| Formula | Symmetry | Case | Theory | Remark | Highest phonon wavenumber at q = 0 (without LO–TO splitting) [1/cm] |
|---|---|---|---|---|---|
| PdPt3Te4 | C2/m | - | DFT-PBEsol | without LO-TO splitting | 174 |
| Mg2BN2I | C2/c | - | DFT (r2SCAN) | without LO-TO splitting | 1720 |
| Ti2PdAu | Fm-3m | - | PET-OMat-S (machine-learned potential) | without LO-TO splitting | 193 |
| SnSi3Ge6 | Cm | +2.25% shear strain between [010] and [100] | DFT-PBEsol | without LO-TO splitting | 392 |